LAK on r2SCAN geometries run on amorphous indium zinc oxide with an atomic In:Zn ratio of 5:1, H atom (neighbours In at 1.86 Å (which has 4 O), In at 2.17 Å (4 O), In at 2.43 Å (4 O); nearest O at 2.88 and 3.04 Å) at an O vacancy holding one H (charge 0; as H on metal; the missing O was bonded to 3 In; nearest metals In at 2.1 Å, In at 2.1 Å, In at 2.2 Å, In at 3.1 Å and Zn at 3.5 Å) (remark: not checked against measurements; a learned potential made the glass; the structure isn't a minimum in HSE06; it may ionize in a larger cell; this form is never the stable one in HSE06) finished: isotropic hyperfine coupling a_iso(¹H) = 41.7 MHz, ¹H hyperfine interaction along the principal axis of weakest coupling = 37.9 MHz, ¹H hyperfine interaction along the principal axis of second-strongest coupling = 38.6 MHz, principal value of A(¹H) with the largest magnitude = 48.5 MHz